- one Se atom on free-standing graphene with a divacancy: rev-vdW-DF2 on r²SCAN+rVV10 geometries (remark: r2SCAN+rVV10 missed the one such barrier measured; bonds of the sheet break open; partly strain, at r2SCAN+rVV10's lattice constant) energy at the permeation saddle point (free-atom limit taken as zero) -4.25 eV